r2SCAN gives Al4W3N8 in P63/mmc a ρ of 9.12 g/cm³, an E_compound − E_competing phases of 305 meV per atom and a cohesive energy (E_coh) of 5.95 eV atom⁻¹.
rev-vdW-DF2 gives NH4Mo5S10·2NH3 in Pm a ρ of 3.47 g/cm³, an E_compound − E_competing phases of 17 meV per atom and a DOS(E_F) of 0.37 per eV per atom.
PBEsol gives trivanadium silicide in P42/n a ρ of 5.73 g/cm³, an E_compound − E_competing phases of 137 meV per atom and a DOS(E_F) of 0.87 per eV per atom. In experiments on V3Si (A15, Pm-3n), the density is 5.67 g/cm³ (fast-neutron irradiated, hydrostatic weighing).
r2SCAN gives V48Ga15BC15O in P1 a ρ of 6.48 g/cm³, an E_compound − E_competing phases of 35 meV per atom, a cohesive energy (E_coh) of 5.39 eV atom⁻¹ and a DOS(E_F) of 0.53 per eV per atom.
r2SCAN+rVV10 gives CoSc2AsI2 in P3m1 a ρ of 5.26 g/cm³, an E_compound − E_competing phases of 131 meV per atom and a cohesive energy (E_coh) of 4.35 eV atom⁻¹.
r2SCAN+rVV10 gives LiY2AgTe4 in P3m1 a ρ of 5.57 g/cm³, an E_compound − E_competing phases of 26 meV per atom and a cohesive energy (E_coh) of 4.22 eV atom⁻¹.
r2SCAN predicts that Lu3HfV4O12 in P21/m has a ρ of 8.40 g/cm³, an E_compound − E_competing phases of 28 meV per atom, a cohesive energy (E_coh) of 6.83 eV atom⁻¹ and a DOS(E_F) of 0.20 per eV per atom.
r2SCAN predicts that Ta4CN3 in P63/mmc has a ρ of 14.84 g/cm³, a cohesive energy (E_coh) of 7.80 eV atom⁻¹ and a DOS(E_F) of 0.361 per eV per atom.
r2SCAN predicts that RbHf7Nb2N10 in R-3m has a ρ of 11.33 g/cm³, an E_compound − E_competing phases of 48 meV per atom, a cohesive energy (E_coh) of 6.95 eV atom⁻¹ and a DOS(E_F) of 0.24 per eV per atom.
r2SCAN gives LiPbB5O10 in P21/c a ρ of 4.65 g/cm³, an E_compound − E_competing phases of 80 meV per atom and a cohesive energy (E_coh) of 5.99 eV atom⁻¹.
r2SCAN predicts that Mn2TiO6 in P42/mnm has a ρ of 4.88 g/cm³, an E_compound − E_competing phases of 18 meV per atom and a cohesive energy (E_coh) of 5.56 eV atom⁻¹.
r2SCAN gives Pd2Hg2Al in Cmmm a ρ of 12.14 g/cm³, a cohesive energy (E_coh) of 3.01 eV atom⁻¹ and a DOS(E_F) of 0.309 per eV per atom.
r2SCAN predicts that BaFe2As2 in I4/mmm has a ρ of 6.15 g/cm³, an E_compound − E_competing phases of -90 meV per atom, a cohesive energy (E_coh) of 4.11 eV atom⁻¹ and a DOS(E_F) of 0.09 per eV per atom.
r2SCAN gives BiMg2VO6 in Cmcm a ρ of 5.07 g/cm³, an E_compound − E_competing phases of 6 meV per atom and a cohesive energy (E_coh) of 5.22 eV atom⁻¹. In the lab, BiMg2VO6 (Cmcm) shows a density of 5.093 g/cm³ (single crystal, calculated from X-ray cell, single-crystal X-ray diffraction).
r2SCAN+rVV10 gives (H3O)NH4Ge2I6 in R3 a ρ of 3.88 g/cm³, an E_compound − E_competing phases of 33 meV per atom and a cohesive energy (E_coh) of 2.86 eV atom⁻¹.
r2SCAN predicts that W2N in P63/mmc has a ρ of 17.44 g/cm³, an E_compound − E_competing phases of 72 meV per atom, a cohesive energy (E_coh) of 7.16 eV atom⁻¹ and a DOS(E_F) of 0.53 per eV per atom. Experiment gives W2N (cubic, Fm-3m) a density of 17.7 g/cm³.